First-principles data

Formula	Case	Functional	Remark	Result
C replacing Si at the coherent interface between C54-TiSi₂(001) and O-terminated α-quartz SiO₂(0001)	solute on the Si sublattice 1.1 Å from the interface plane, one solute atom per 0.59 nm² of interface, 1:1 surface-cell coincidence, in-plane rotation of 0.1°, in-plane strains of -2.9% and -3.4% in SiO₂, a the shortest and c the longest lattice vector	r²SCAN	not checked against measurements; an idealized interface, with no sites tried inside the SiO2; the solute relaxes over 1 Å off that site	segregation energy from its most stable form, off the lattice sites beside an empty Si site, in bulk TiSi2 (negative if bound) -1.46 eV
substitutional C on a Si site at the C54 TiSi₂(001)/N-terminated wurtzite AlN(000-1) coincidence interface	a single solute atom per 0.79 nm², 4:9 in-plane cell ratio, misoriented by 0.1°, AlN strained 2.5%/1.9%, shortest axis taken as a and longest as c	PBEsol	not checked against measurements; an idealized interface, with no sites tried inside the AlN; a lower, rearranged form isn't counted; the solute relaxes over 1 Å off that site	segregation energy from its most stable form, off the lattice sites beside an empty Si site, in bulk TiSi2 (negative if bound) (most stable site) -2.03 eV